Crystal  Space group  Theory  Result
CsNa<sub>2</sub>CeBr<sub>8</sub>  P2/m, #10  r2SCAN+rVV10  Ce–Br nearest-neighbor distance 2.78 Å; Na–Br nearest-neighbor distance 2.90 Å; smallest bromine–bromine separation d<sub>min</sub> 3.02 Å; Cs–Br nearest-neighbor distance 3.53 Å
Tl<sub>2</sub>CdF<sub>4</sub>  I4/mmm, #139  r²SCAN  m<sub>e</sub>* (DOS) 1.5 mₑ; effective density of states in the conduction band at 300 K 4.5e+19 per cm³; E<sub>CB2</sub> − E<sub>CB1</sub> 0.69 eV; effective mass (holes) 2.0 mₑ; hole DOS mass m<sub>dh</sub> 5.6 mₑ; hole effective density of states (Nv) at 300 K 3.3e+20 per cm³
Y<sub>3</sub>Mg<sub>4</sub>Rh<sub>4</sub>  Immm, #71  r²SCAN  average Bader charge of Y 1.62 e; average Bader charge of Mg 1.45 e; average Bader charge of Rh -2.66 e
PuVO<sub>3</sub>  P2<sub>1</sub>/c, #14  r2SCAN+U  mean atoms-in-molecules (AIM) basin volume for Pu 17.1 Å^3; mean atoms-in-molecules (AIM) basin volume for V 7.6 Å^3; mean atoms-in-molecules (AIM) basin volume for O 11.5 Å^3
adolfpateraite (KUO<sub>2</sub>(SO<sub>4</sub>)(OH)·H<sub>2</sub>O)  -  r²SCAN  convex hull distance ΔE<sub>hull</sub> 0.0 meV atom⁻¹; cohesive energy (E<sub>coh</sub>) 4.80 eV per atom; volumetric mass density 4.23 g cm⁻³; formation enthalpy with spin-orbit coupling -2.017 eV per atom
RbCrTe<sub>2</sub>  P-3m1, #164  r2SCAN+rVV10  electron eff. mass (ab plane) 0.64 mₑ
Sr<sub>8</sub>AuSb<sub>5</sub>  I-4, #82  r2SCAN+SOC  spin-splitting energy ΔE (VB) 0.00 meV; linear-in-k valence-band spin-splitting parameter 0.07 eV Å; spin splitting of the conduction band 300 meV
Ca<sub>6</sub>In<sub>5</sub>Ge  Cmmm, #65  r²SCAN  unscreened Drude plasma frequency ħω_p 4.44 eV; lowest unscreened intraband plasma energy over electric-field directions 4.22 eV; lowest-energy plasmon 11.62 eV; −ε′/ε″ (633 nm) 0.87; solar absorptance at zero transmittance 33 %; daylight transmission at 10 nm thickness 38 %
CoMnFeO<sub>4</sub>  P4<sub>1</sub>22, #91  r2SCAN+U  2p orbital population per O atom (occupied states) 5.2; DOS-weighted average of E − E<sub>VBM</sub> over occupied O 2p states -4.44 eV
TiTa<sub>3</sub>Mn<sub>2</sub>  P4/mmm, #123  r²SCAN  elastic stiffness C11 414 GPa; elastic stiffness C12 108 GPa; elastic stiffness C13 134 GPa; elastic stiffness C33 312 GPa; elastic stiffness C44 96.0 GPa; elastic stiffness C66 71.9 GPa
Pd<sub>2</sub>Ag<sub>13</sub>  P-1, #2  r²SCAN  density of states at the Fermi energy 0.26 per eV per atom
Y7Bi4  C2/m  r2SCAN+rVV10  magnetisation μ<sub>0M</sub> 0.16 T; spin polarization ratio at the Fermi level 23 %